Calculated properties

| formula | space group | case | functional | remark | result |
|---|---|---|---|---|---|
| amorphous indium zinc oxide with an atomic In:Zn ratio of 2:1 | - | In atom (with a share of the trapped electrons; neighbours O at 2.06, 2.13, 2.19 and 2.28 Å; nearest metal In at 2.78 Å; 1.75 Å from the defect) at an O vacancy holding one H (charge -1; as H on metal; the missing O was bonded to 3 In; nearest metals In at 1.7 Å, In at 1.9 Å, In at 2.2 Å, In at 3.3 Å and In at 3.7 Å) | LAK ΔSCF on r2SCAN geometries | not checked against measurements; a learned potential made the glass; it may ionize in a larger cell; metals trap two of the electrons, and in HSE06 such forms are almost never as stable as charge +1; without the cell's charged background, about 0.2 eV higher per unit of positive charge | core-electron binding energy shift ΔCEBE of In 3d from the In mean in the defect-free film -0.45 eV |
| monoclinic Ga2O3 | - | O_i, spin magnetic moments of 0 and 1 μB in charge states 0 and -1, respectively, metastable in charge state 0 | HSE06 | one charge is never the lowest (negative U); such energies were too low in their lab check | Franck-Condon photoionization energy for electron release from charge -1 3.47 eV |
| monoclinic ZrO2 | P21/c | Cl on O's site next to Ge on Zr's site, charge 0, spin 1/2, on the O site with 3 Zr at a mean 2.09 Å, about C1 symmetry, nucleus: O with 1 Ge at 1.99 Å and 2 Zr at 2.09 Å, 1.99 Å from the atom with the most spin | r2SCAN on HSE06 geometries | this charge is never the stable one | C_Q(¹⁷O) -2.74 MHz; Voronoi spin population of the atom 0.051 electrons |
| gaseous S(OH)(OtBu) | - | name: (tert-butoxo)(hydroxo)sulfur | binary-encounter-Bethe (BEB) theory on G0W0 levels//ωB97X-D3(BJ) | not checked against measurements | k_ion (Maxwellian electrons, k_BT = 2 eV) 4.4e-16 m³/s; k_ion (Maxwellian electrons, k_BT = 3 eV) 3.4e-15 m³/s; k_ion (Maxwellian electrons, k_BT = 5 eV) 2.3e-14 m³/s; k_ion (Maxwellian electrons, k_BT = 10 eV) 1.2e-13 m³/s |
| bare Al(111) | - | Cl atom (in Cl4W; bonded to W, and to Al of the surface; one of 2 alike) of the adsorbed product of the step WCl5 → WCl4* + Cl*, coverage 0.91 per nm² | PBEsol ΔSCF on r2SCAN+rVV10 geometries | its lab check passed, but had no case like this; the product may have lower forms | Cl 2p3/2 binding energy (referenced to the Fermi level, calibrated to one measured line) 199.15 eV |
| beta-Ga2O3 (C2/m) containing 3.2×10²¹ tantalum atoms per cubic centimeter in place of 8.33% of its gallium atoms | - | neutral dopants periodically arranged on C_s sites with 6-fold oxygen coordination, undoped lattice constants from r2SCAN, SOC omitted | HSE06 on r2SCAN geometries | not checked against measurements; dopant states pin the Fermi level, so the carrier count is an estimate | host-core-aligned shift of the valence band maximum (VBM) with doping -0.147 eV; unfolded spectral weight of the valence band maximum 95 %; percentage contribution of tantalum to the valence band maximum (VBM) 0.2 %; energy shift of the bottom of the conduction band on doping, with the cores of the host atoms lined up -0.017 eV; CBM spectral weight 68 %; Ta contribution to the conduction band minimum 14 % |
| amorphous gallium zinc oxide with an atomic Ga:Zn ratio of 1:1 | - | Ga atom (bonded to 4 O; 3.15 Å from the defect) at interstitial H (charge -1; as H on metal; nearest metals Ga at 1.5 Å, Zn at 2.1 Å, Ga at 2.7 Å, Zn at 2.9 Å and Ga at 3.1 Å) | HSE06 on r2SCAN geometries | such values missed their lab check; a learned potential made the glass; usually not the lowest form at this charge | C_Q (e²qQ/h) of ⁷¹Ga -11.3 MHz |
| corundum (Al2O3) | - | V_O–Ca_Al pair, charge +2, spin 1/2, about C1 symmetry, nucleus: Al with 6 O at 1.85 to 1.95 Å, 1.94 Å from the atom with the most spin | DD-PBE0 on HSE06 geometries | the isotropic part lacks core polarization | isotropic component of the aluminum-27 hyperfine interaction -16.5 MHz; ²⁷Al anisotropic hyperfine constant b (A∥ = a + 2b) 1.11 MHz |
| gas-phase abstraction Pt(CH3)3Cp + CH3 → Pt(CH2)(CH3)2Cp + CH4 | - | - | ωB97X-D3(BJ) | - | Hirshfeld partial charge on the Pt atom of the first product 0.50 e; distance between the newly bonded C and H atoms in the second product 1.10 Å; Mayer bond order between the newly bonded C and H atoms in the second product 1.00; Hirshfeld (stockholder) charge on the second product's C atom -0.17 e |
| aluminum substituted on a Ti site at the CSL interface between C54-type TiSi2(001) and bcc Ta(110) | - | area per solute atom 1.18 nm², surface unit cell ratio 6:15, rotation angle 10.7°, Ta strain 1.6% and 0.2%, axis convention a < b < c | PBEsol | the same calculation in r2SCAN missed its lab check; an idealized interface, with no sites tried inside the Ta; the conductor would break within itself first | Rice-Wang strengthening energy per solute atom (positive = strengthening, negative = embrittling), solute remaining on the Ta surface 0.15 eV |
| polar o-phase (Pca21) Hf0.5Zr0.5O2 (101) film with 8 layers of metal ions and vacuum on both sides | - | polar along c, Hf and Zr ordered in alternate layers, after adsorption of 3 HF on each face of the 37 Å² cell | r2SCAN+rVV10 | not checked against measurements; includes the effect of the field from its faces' net charge; the bare film is only metastable; it may have no barrier to the lower form; only metastable | reaction energy per HF taken up by the bare film (negative if exothermic) -2.158 eV |
| Mo1 P1 | P-6m2 | interstitial Ti diffusion | optB86b-vdW on r2SCAN geometries | not checked against measurements | activation energy for migration within the (001) plane 0.70 eV; 3D migration barrier 0.70 eV; solution energy at the highest saddle point, relative to bulk Ti 6.21 eV |